We ran r²SCAN on a neutral Li vacancy (4-fold site) in Cs2Li2TiO4 (P-1) (36-atom cell) and found that its net magnetic moment of the simulation cell (spin only) is 1 μ_B and its maximum atom-resolved spin moment is 0.214 μ_B. We ran r2SCAN+rVV10 on the P_O defect (next to 2 Ca and 4 Sr) in Sr3CaO4 (No. 65) (sublattice concentration 1/16) and found that its net magnetic moment of the simulation cell (spin only) is 1 μ_B and its maximum atom-resolved spin moment is 0.574 μ_B. We ran TM on Ba substituting for Rb (10-fold site) in Rb5CoTeO2 (P4/mmm) (1 in 20) (remark: doubtful) and found that its net magnetic moment of the simulation cell (spin only) is 0.249 μ_B and its maximum atom-resolved spin moment is 1.775 μ_B. We ran r²SCAN on the neutral Va_Ta defect in iron(II) tantalate (FeTa2O6) (No. 12) (36-atom simulation cell) and found that its net magnetic moment of the simulation cell (spin only) is 19 μ_B and its maximum atom-resolved spin moment is 4.097 μ_B. When the neutral Va_Al defect (site 2 of 2) in LiAgAl2Se4 (No. 82) (32-atom simulation cell) is calculated with r2SCAN+D4, the net magnetic moment of the simulation cell (spin only) is 3 μ_B and the maximum atom-resolved spin moment is 0.323 μ_B. When the neutral Ni_Al defect (next to 6 Al, 4 Cu and 4 Ni) in CoNi2CuAl4 (No. 99) (32-atom simulation cell) is calculated with r²SCAN (remark: doubtful), the net magnetic moment of the simulation cell (spin only) is 2.498 μ_B. We ran r2SCAN+rVV10 on a neutral B vacancy in MgB2C2 (Pnnm) (60-atom cell) and found that its net magnetic moment of the simulation cell (spin only) is 1 μ_B and its maximum atom-resolved spin moment is 0.233 μ_B. When the neutral Va_F defect (site 5 of 5) in NaHf2VF11 (No. 12) (30-atom simulation cell) is calculated with EV93, the net magnetic moment of the simulation cell (spin only) is 6.989 μ_B and the maximum atom-resolved spin moment is 2.861 μ_B.